Simulation summary

* theta-Al2O3 [C2/m], Mg on Al's site next to a vacancy of Al, charge -1, spin 3/2, on the Al site with 4 O at a mean 1.77 Å and the Al site with 6 O at a mean 1.93 Å, about Cs symmetry, nucleus: Al with 6 O at 1.80 to 1.99 Å, part of the defect, 6.25 Å from the atom with the most spin: hybrid DFT (HSE06) (remark: the ground state is unsure; the isotropic part lacks core polarization) isotropic ²⁷Al HFCC -4.82 MHz, axial part b of the aluminum-27 hyperfine interaction (A∥ = A_iso + 2b) 0.26 MHz
* AlN (aluminum nitride), Mg–H complex (Mg_Al–H_i), charge +1, spin 1/2, about Cs symmetry, nucleus: Al with 4 N at 1.89 Å, 2.9 Å from the atom with the most spin: r2SCAN on HSE06 geometries (remark: rough, as it's sensitive to the k-mesh; the isotropic part lacks core polarization) isotropic ²⁷Al HFCC 4.67 MHz, axial part b of the aluminum-27 hyperfine interaction (A∥ = A_iso + 2b) 0.36 MHz